Calculated properties

compound  system  functional  remark  initial-state Zn 1s binding-energy shift (relative to its element's mean in the defect-free film) [eV]  initial-state Zn 1s binding-energy shift (relative to the same atom without the defect) [eV]
amorphous InGaZnO4 (cooled at 270 K/ps)  Zn atom (bonded to 4 O; 2.28 Å from the defect) at interstitial H (charge -1; as a hydroxyl; nearest metals Zn at 2.3 Å, In at 2.5 Å, In at 2.6 Å, In at 2.7 Å and In at 2.9 Å)  r²SCAN  not checked against measurements; a learned potential made the glass; metals trap two of the electrons, and in HSE06 such forms are almost never as stable as charge +1; without the cell's charged background, about 0.2 eV higher per unit of positive charge; with the core hole its sign may differ  0.05  -0.16